r²SCAN gives an O atom (bonded to 3 Ga; 2.64 Å from the defect) at an O vacancy (charge 0; the missing O was bonded to 3 Ga; nearest metals Ga at 1.3 Å, Ga at 1.7 Å, Ga at 3.0 Å, Ga at 3.2 Å and Ga at 3.3 Å) in amorphous Ga2O3 (remark: not checked against measurements; a learned potential made the glass; includes a lasting rearrangement of the glass; with the core hole its sign may differ) an initial-state O 1s binding-energy shift (relative to its element's mean in the defect-free film) of 0.09 eV and an initial-state O 1s binding-energy shift (relative to the same atom without the defect) of 0.22 eV.